Compound; Case; Theory; Remark; Result
bare NiAl(110); "surface Ni atom (bonded to 6 Al and 3 Ni, and to C and Ni of the adsorbate; 0.1 Å above the adsorbate-free surface's top heavy atom; one of 2 alike) beside reacted Ni(CO)4 (split into C3NiO3 (on Al and Ni) and CO (on Ni)), coverage 1.08 per nm²"; PBEsol ΔSCF on r2SCAN+rVV10 geometries; "its lab check passed, but had no case like this; other products may be lower"; "Ni 2p3/2 binding energy (referenced to the Fermi level, calibrated to one measured line) 853.40 eV; Ni 2p3/2 chemical shift referenced to the substrate's own Ni 2p3/2 line 0.53 eV"
bare NiSi(010), in the setting Pnma, whose b is the shortest axis; "surface Ni atom (bonded to 4 Si, and to Ge of the adsorbate; 0.1 Å above the adsorbate-free surface's top heavy atom) beside reacted GeCl4 (split into Cl3Ge (on Ni and Si) and Cl (on Si)), coverage 0.89 per nm²"; r2SCAN ΔSCF on r2SCAN+rVV10 geometries; "its lab check passed, but had no case like this; the thin slab distorts; the surface is metastable, as it has a lower form; its calibration, in a metal, may not carry over; other products may be lower"; Ni 2p3/2 binding energy (referenced to the Fermi level, calibrated to one measured line) 853.40 eV